ordered Cd0.5Hg0.5As2 (#22) / PET-OMat-S (machine-learned potential) / energy of mixing from CdAs2 and HgAs2 in the I4122 structure: 4.222 meV/atom